According to r²SCAN, interstitial Na near the interface of amorphous Al2O3 on amorphous InGa3Zn2O8 (1.5 Å into the amorphous InGa3Zn2O8 from interface 2, bonded to 5 O + 1 Zn at charge +1, Fermi level at the VBM of amorphous InGa3Zn2O8, against bcc Na) (remark: one site in one model; includes a wider rearrangement of the stack; the defect moves or rebonds away from this site; not checked against measurements) has a ΔHf (q = +1) of -3.35 eV.

According to r²SCAN+rVV10//rev-vdW-DF2, C2 adspecies on the Al termination of NiAl(100) (remark: the same calculation in rev-vdW-DF2 missed its lab check) has an energy of formation from CH4(g) and H2(g) of 3.53 eV.